Calculated properties

orthorhombic Zr-V-Co compound ZrV3Co2 (Fmm2) | PBEsol | bulk modulus K: 191 GPa
tetragonal Sc2SbTe (P4/mmm) | HSE06 | bulk modulus K: 72 GPa
monoclinic Pb4SeS2Te (C2/m) | HSEsol | bulk modulus K: 56 GPa
rhombohedral strontium metaplumbate (SrPbO3) (R-3) | PBEsol | bulk modulus K: 102 GPa
orthorhombic Ru-Al-Sn compound Ru4Al3Sn (Pmmm) | PET-OMat-S (machine-learned potential) | bulk modulus K: 193 GPa
Sc2YGaN4 (C2/m) | HSE06 | bulk modulus K: 198 GPa
Ni3RhSi8 (Pm-3m) | PBEsol | bulk modulus K: 170 GPa
orthorhombic Ti-Ta-Pd-Al compound TiTaPdAl3 (Amm2) | PBEsol | bulk modulus K: 149 GPa
monoclinic calcium vanadium oxide Ca2VO3 (C2/m) | MACE-MPA-0 (machine-learned potential) | bulk modulus K: 124 GPa
orthorhombic scandium silver zirconium sulfide ScAgZrS4 (Imma) | PET-OMAD-S (machine-learned potential) | bulk modulus K: 77 GPa
monoclinic sodium hafnium oxide Na2Hf2O5 (C2/m) | MACE-MPA-0 (machine-learned potential) | bulk modulus K: 47 GPa
hexagonal tungsten molybdenum aluminum carbide WMo2AlC2 (P63/mmc) | PBEsol | bulk modulus K: 239 GPa